First-principles data

[rVV10] C8H4Cl2N2 (C2/c), at 2 GPa: theoretical minimum vertical band gap = 2.340 eV
[GGA-PBEsol] ZnGaAsS (R3m), -1.6% biaxial strain in the (0001) plane: theoretical minimum vertical band gap = 0.862 eV
[HSE12s] Cu2ZrTe3 (#11): theoretical minimum vertical band gap = 0.491 eV
[GLLB-SC] LiAg2PCl6 (R3): theoretical minimum vertical band gap = 5.578 eV